DFT results

acac* + N2H4* → Hacac* + NH2NH* on Ir(111), Hacac: acetylacetone (enol), acac: acetylacetonate by harmonic transition-state theory on RPBE//rev-vdW-DF2 -> log10 of the forward rate constant in s⁻¹ at 200 °C, per site at unit coverages 9.5, log10 of the forward rate constant in s⁻¹ at 300 °C, per site at unit coverages 10.0, log10 of the forward rate constant in s⁻¹ at 400 °C, per site at unit coverages 10.4, log10 of the reverse rate constant in s⁻¹ at 300 °C, per site at unit coverages 9.8
baddeleyite-type HfO2, Ir_Hf center, total spin moment of 1 μB in the -2 charge state and 0 μB in the -3 charge state by DFT-r2SCAN (remark: one charge is never the lowest (negative U); the host also self-traps holes; such values missed their lab check) -> emission FWHM at 0 K for hole capture in charge state -3 0.46 eV
Si [Fd-3m], Se substituting for Si at the (111) coherent twin boundary, charge state 0 by r²SCAN (VASP) (remark: not checked against measurements) -> segregation energy at the site closest to the fault plane (negative = bound) 0.026 eV, E_seg at the most stable site near the fault, negative for binding -0.141 eV
half-Heusler MgCuSb [F-43m] by PBEsol + Boltzmann transport with electron-phonon scattering (remark: the same calculation in r2SCAN missed its lab check) -> intrinsic (phonon-limited) resistivity ρ at 295 K 18.0 μΩ·cm, λ_mfp at 295 K, from ρλ/ρe-ph 22.0 nm